Q: What does LDA give for Sr-substituted m-phase HfO$_2$ (P21/c) with a Sr cation fraction of 3.12% and a compensating O-vacancy fraction of 1.56% (film constrained in plane to the (111) net of the polar phase, biaxially strained by 0%, own lowest-energy orientation, alloy modeled by one Hf$_{31}$SrO$_{63}$ SQS) (remark: not checked against measurements; the monoclinic phase is strongly distorted)?
A: The mean static k value at fixed strain is 24.3, the strain-clamped static permittivity along the film normal, long axis at ~55° and twofold axis at ~55° to the normal, normal within its acute angle is 20.5, the ⟨ε$_∞$⟩ is 4.91, the ε$_{min}$^S (static, smallest principal value) is 15.9, the middle eigenvalue of the static dielectric tensor at fixed strain is 21.8 and the largest principal static dielectric constant at fixed strain is 35.2.

Q: What does r2SCAN give for Ce-doped m-ZrO$_2$ (P21/c), 12.5 cat% Ce (film constrained in plane to the (001) net of the polar phase, biaxially strained by -2%, own lowest-energy orientation, alloy modeled by one Zr$_{28}$Ce$_4$O$_{64}$ SQS) (remark: not checked against measurements; the monoclinic phase is strongly distorted)?
A: The mean static k value at fixed strain is 22.2, the clamped out-of-plane static dielectric constant with the long axis normal to the film and the 2-fold axis in-plane is 19.7, the ⟨ε$_∞$⟩ is 5.08, the ε$_{min}$^S (static, smallest principal value) is 19.4, the middle eigenvalue of the static dielectric tensor at fixed strain is 21.1 and the largest principal static dielectric constant at fixed strain is 26.1.